Calculations on SnSi₅C₆ (space group P31m, no. 157) with DFT (PBEsol) yield a C13 of 61.50 GPa, a C33 of 497.0 GPa, a C44 of 132.3 GPa, a Hill-averaged Poisson ratio of 0.189, a Vickers hardness predicted by an empirical model of 24.39 GPa and a longitudinal wave velocity of the polycrystalline aggregate of 10.11 km/s. Calculations on the Cu-Au-Sn compound CuAuSn (space group I4/mmm, no. 139) (biaxial ε∥ = +1%, (001) plane) with hybrid DFT (HSE06) yield a lowest Γ-point phonon frequency excluding acoustic modes (imaginary reported as negative) of 41.75 cm-1. Calculations on Ag₂SiS₃ (space group Cc, no. 9) (-3% [010] uniaxial strain) with DFT (r2SCAN) yield a calculated band gap of 1.82 eV. Calculations on the Ni-Au-Zn compound Ni₂AuZn₃ (space group P4/mmm, no. 123) with HISS yield a calculated band gap of 0.00 eV.